Calculated properties

[r²SCAN] Hg2Pt2Ga (space group C2/c): minimum distance from Pt to any other atom = 2.442 Å